When ZnAlNOF₆ (C2/m) is calculated with r²SCAN+rVV10, the shear modulus is 32 GPa and the Young's modulus of elasticity is 81 GPa. We ran r²SCAN+rVV10 on Ta₃N₄ (I4̄m2) and found that its shear modulus is 181 GPa and its Young's modulus of elasticity is 458 GPa. When PbGaSbO₆ (P4₂nm) is calculated with r²SCAN, the shear modulus is 85 GPa and the Young's modulus of elasticity is 222 GPa. When In2ON (P4/mmm) is calculated with r²SCAN, the shear modulus is 63 GPa and the Young's modulus of elasticity is 165 GPa. When Se₅S (C2) is calculated with r²SCAN+rVV10, the shear modulus is 11 GPa and the Young's modulus of elasticity is 27 GPa. We ran r²SCAN+U on FeTi₂SbO₈ (C2/m) and found that its shear modulus is 113 GPa and its Young's modulus of elasticity is 289 GPa. We ran PBEsol on Ni₃ZnInGa (P6̄m2) and found that its shear modulus is 60 GPa and its Young's modulus of elasticity is 157 GPa. We ran r²SCAN on FeCoP₂ (P2₁/m) and found that its shear modulus is 143 GPa and its Young's modulus of elasticity is 350 GPa.